gaseous Hdmpd, name: 2,4-dimethyl-1,3-pentadiene; G0W0@ωB97X-D3(BJ)//ωB97X-D3(BJ) (remark: not checked against measurements); vertical ionization energy from occupied level 13 (counted from the HOMO, degenerate levels as one) 22.0 eV; vertical ionization energy from occupied level 14 (counted from the HOMO, degenerate levels as one) 22.5 eV; vertical ionization energy from occupied level 15 (counted from the HOMO, degenerate levels as one) 24.7 eV; vertical ionization energy from occupied level 16 (counted from the HOMO, degenerate levels as one) 25.8 eV
gaseous IrCp2, name: bis(cyclopentadienyl)iridium; G0W0@ωB97X-D3(BJ)//ωB97X-D3(BJ) (remark: not checked against measurements); vertical ionization energy from occupied level 13 (counted from the HOMO, degenerate levels as one) 12.8 eV; vertical ionization energy from occupied level 14 (counted from the HOMO, degenerate levels as one) 13.0 eV; vertical ionization energy from occupied level 15 (counted from the HOMO, degenerate levels as one) 13.7 eV; vertical ionization energy from occupied level 16 (counted from the HOMO, degenerate levels as one) 13.9 eV; vertical ionization energy from occupied level 17 (counted from the HOMO, degenerate levels as one) 14.1 eV; vertical ionization energy from occupied level 18 (counted from the HOMO, degenerate levels as one) 17.5 eV
gaseous RhCp(CO)(PF3), name: carbonyl(cyclopentadienyl)(trifluorophosphine)rhodium; G0W0@ωB97X-D3(BJ)//ωB97X-D3(BJ) (remark: not checked against measurements); vertical ionization energy from occupied level 13 (counted from the HOMO, degenerate levels as one) 15.7 eV; vertical ionization energy from occupied level 14 (counted from the HOMO, degenerate levels as one) 15.8 eV; vertical ionization energy from occupied level 15 (counted from the HOMO, degenerate levels as one) 15.9 eV; vertical ionization energy from occupied level 16 (counted from the HOMO, degenerate levels as one) 15.9 eV; vertical ionization energy from occupied level 17 (counted from the HOMO, degenerate levels as one) 17.1 eV; vertical ionization energy from occupied level 18 (counted from the HOMO, degenerate levels as one) 18.0 eV
gaseous Ti(CH2SiMe3)Cl3, name: trichloro(trimethylsilylmethyl)titanium; G0W0@ωB97X-D3(BJ)//ωB97X-D3(BJ) (remark: not checked against measurements); vertical ionization energy from occupied level 13 (counted from the HOMO, degenerate levels as one) 14.9 eV; vertical ionization energy from occupied level 14 (counted from the HOMO, degenerate levels as one) 15.9 eV; vertical ionization energy from occupied level 15 (counted from the HOMO, degenerate levels as one) 21.9 eV; vertical ionization energy from occupied level 16 (counted from the HOMO, degenerate levels as one) 22.2 eV; vertical ionization energy from occupied level 17 (counted from the HOMO, degenerate levels as one) 23.3 eV; vertical ionization energy from occupied level 18 (counted from the HOMO, degenerate levels as one) 24.5 eV
gaseous SiF2(OSiH3), name: difluoro(siloxo)silicon; G0W0@ωB97X-D3(BJ)//ωB97X-D3(BJ) (remark: not checked against measurements); vertical ionization energy from occupied level 13 (counted from the HOMO, degenerate levels as one) 18.9 eV; vertical ionization energy from occupied level 14 (counted from the HOMO, degenerate levels as one) 20.5 eV; vertical ionization energy from occupied level 15 (counted from the HOMO, degenerate levels as one) 31.7 eV; vertical ionization energy from occupied level 16 (counted from the HOMO, degenerate levels as one) 37.6 eV
gaseous BMe2(NMe2), name: (dimethylamino)dimethylborane; G0W0@ωB97X-D3(BJ)//ωB97X-D3(BJ) (remark: not checked against measurements); vertical ionization energy from occupied level 13 (counted from the HOMO, degenerate levels as one) 21.0 eV; vertical ionization energy from occupied level 14 (counted from the HOMO, degenerate levels as one) 21.7 eV; vertical ionization energy from occupied level 15 (counted from the HOMO, degenerate levels as one) 22.7 eV; vertical ionization energy from occupied level 16 (counted from the HOMO, degenerate levels as one) 23.1 eV; vertical ionization energy from occupied level 17 (counted from the HOMO, degenerate levels as one) 28.1 eV
gaseous Ti(NEt2), name: (diethylamido)titanium; G0W0@ωB97X-D3(BJ)//ωB97X-D3(BJ) (remark: not checked against measurements; a ground state's spin is unsure); vertical ionization energy from occupied level 13 (counted from the HOMO, degenerate levels as one) 15.8 eV; vertical ionization energy from occupied level 14 (counted from the HOMO, degenerate levels as one) 18.9 eV; vertical ionization energy from occupied level 15 (counted from the HOMO, degenerate levels as one) 20.0 eV; vertical ionization energy from occupied level 16 (counted from the HOMO, degenerate levels as one) 22.7 eV; vertical ionization energy from occupied level 17 (counted from the HOMO, degenerate levels as one) 24.3 eV; vertical ionization energy from occupied level 18 (counted from the HOMO, degenerate levels as one) 26.8 eV
gaseous ReBr5, name: rhenium pentabromide; G0W0@ωB97X-D3(BJ)//ωB97X-D3(BJ) (remark: not checked against measurements); vertical ionization energy from occupied level 13 (counted from the HOMO, degenerate levels as one) 13.9 eV; vertical ionization energy from occupied level 14 (counted from the HOMO, degenerate levels as one) 14.4 eV; vertical ionization energy from occupied level 15 (counted from the HOMO, degenerate levels as one) 23.5 eV; vertical ionization energy from occupied level 16 (counted from the HOMO, degenerate levels as one) 23.8 eV; vertical ionization energy from occupied level 17 (counted from the HOMO, degenerate levels as one) 24.7 eV; vertical ionization energy from occupied level 18 (counted from the HOMO, degenerate levels as one) 25.1 eV
gaseous Zr(iPr)Cl3, name: trichloro(isopropyl)zirconium; G0W0@ωB97X-D3(BJ)//ωB97X-D3(BJ) (remark: not checked against measurements); vertical ionization energy from occupied level 13 (counted from the HOMO, degenerate levels as one) 19.3 eV; vertical ionization energy from occupied level 14 (counted from the HOMO, degenerate levels as one) 22.7 eV; vertical ionization energy from occupied level 15 (counted from the HOMO, degenerate levels as one) 24.5 eV; vertical ionization energy from occupied level 16 (counted from the HOMO, degenerate levels as one) 24.9 eV; vertical ionization energy from occupied level 17 (counted from the HOMO, degenerate levels as one) 38.1 eV
gaseous IrCl2Br, name: bromodichloroiridium; G0W0@ωB97X-D3(BJ)//ωB97X-D3(BJ) (remark: not checked against measurements); vertical ionization energy from occupied level 13 (counted from the HOMO, degenerate levels as one) 13.0 eV; vertical ionization energy from occupied level 14 (counted from the HOMO, degenerate levels as one) 13.6 eV; vertical ionization energy from occupied level 15 (counted from the HOMO, degenerate levels as one) 13.8 eV; vertical ionization energy from occupied level 16 (counted from the HOMO, degenerate levels as one) 13.9 eV; vertical ionization energy from occupied level 17 (counted from the HOMO, degenerate levels as one) 14.1 eV; vertical ionization energy from occupied level 18 (counted from the HOMO, degenerate levels as one) 14.9 eV
gaseous LaH(NHMe)2, name: hydridobis(methylamido)lanthanum; G0W0@ωB97X-D3(BJ)//ωB97X-D3(BJ) (remark: not checked against measurements); vertical ionization energy from occupied level 13 (counted from the HOMO, degenerate levels as one) 26.2 eV; vertical ionization energy from occupied level 14 (counted from the HOMO, degenerate levels as one) 26.9 eV
gaseous AlMe(SMe), name: (methanethiolato)(methyl)aluminium; G0W0@ωB97X-D3(BJ)//ωB97X-D3(BJ) (remark: not checked against measurements); vertical ionization energy from occupied level 13 (counted from the HOMO, degenerate levels as one) 22.1 eV; vertical ionization energy from occupied level 14 (counted from the HOMO, degenerate levels as one) 24.0 eV
gaseous ZrEtCl2, name: dichloro(ethyl)zirconium; G0W0@ωB97X-D3(BJ)//ωB97X-D3(BJ) (remark: not checked against measurements); vertical ionization energy from occupied level 13 (counted from the HOMO, degenerate levels as one) 24.7 eV; vertical ionization energy from occupied level 14 (counted from the HOMO, degenerate levels as one) 36.3 eV; vertical ionization energy from occupied level 15 (counted from the HOMO, degenerate levels as one) 37.3 eV
gaseous SiH3(NEt2), name: (diethylamino)silane; G0W0@ωB97X-D3(BJ)//ωB97X-D3(BJ) (remark: not checked against measurements); vertical ionization energy from occupied level 13 (counted from the HOMO, degenerate levels as one) 21.1 eV; vertical ionization energy from occupied level 14 (counted from the HOMO, degenerate levels as one) 23.3 eV; vertical ionization energy from occupied level 15 (counted from the HOMO, degenerate levels as one) 24.4 eV; vertical ionization energy from occupied level 16 (counted from the HOMO, degenerate levels as one) 27.8 eV
gaseous HNsBu2, name: di-sec-butylamine; G0W0@ωB97X-D3(BJ)//ωB97X-D3(BJ); vertical ionization energy from occupied level 13 (counted from the HOMO, degenerate levels as one) 15.2 eV; vertical ionization energy from occupied level 14 (counted from the HOMO, degenerate levels as one) 15.8 eV; vertical ionization energy from occupied level 15 (counted from the HOMO, degenerate levels as one) 16.6 eV; vertical ionization energy from occupied level 16 (counted from the HOMO, degenerate levels as one) 19.0 eV